Calculated properties

Compound & Symmetry & System & Method & Remark & Enthalpy of formation [eV/atom] \\
\hline
AuTaF6 & P4_2/mcm & - & GGA-PBEsol & - & -2.4 \\
PtNb2Te6 & C2/m & - & DFT-LDA & doubtful: it includes the strain energy of another functional's geometry & -0.4 \\
Sr3Zn2Sn2 & Immm & - & AM05 & doubtful: it includes the strain energy of another functional's geometry & -0.5 \\
Zr4N3 & Cmmm & - & GGA-PBEsol & - & -1.7 \\
CrBiO3 & Pm-3m & - & HSE & not the ground state; doubtful: it includes the strain energy of another functional's geometry & -1.5 \\
AgCu2SbTe4 & I-42m & - & SevenNet-l3i5 (machine-learned potential) & - & -0.1 \\
Na3LaAs2 & P-3m1 & - & r2SCAN+D3(BJ) & - & -0.9 \\
TiAl2Pt & P4/mmm & - & RPA@r2SCAN & doubtful: it includes the strain energy of another functional's geometry & -0.8 \\
NbTaCu2Al4 & C2 & - & HSE & - & -0.1 \\
Sb7GaP2As6 & Pmm2 & - & r²SCAN & - & 0.2 \\
Pb2SnTiO6 & R3m & - & SevenNet-l3i5 (machine-learned potential) & - & -1.8 \\
CuZnO2 & I41/amd & - & r²SCAN & - & -1.1 \\
LiLuNiSn & F-43m & - & r²SCAN & - & -0.6 \\
Ga4NAs2Bi & R3m & - & PET-OMat-S (machine-learned potential) & - & 0.0 \\
Sc7Ge2Te2 & Imm2 & - & GGA-PBEsol & - & -0.9 \\
CrRh3 & Pmmn & - & TM & doubtful: it includes the strain energy of another functional's geometry & -0.1 \\
CaLiBi & P4/nmm & - & r²SCAN & - & -0.9 \\
LaZnAlGaPb & P4mm & - & r²SCAN & - & -0.3 \\
SnGe2 & P6222 & - & PET-OMAD-S (machine-learned potential) & - & 0.2 \\
Ru2NiCu2Al5 & Cm & - & r²SCAN & - & -0.4 \\
La2Au6Al & P-3m1 & - & GGA-PBEsol & - & -0.7 \\
WSeTe & P-1 & P-1 order & rev-vdW-DF2 & - & -0.3 \\
LaNiSb & P6_3/mmc & - & r²SCAN & - & -1.0 \\
Cd2ZnS2Se & Imm2 & - & r²SCAN & - & -0.8 \\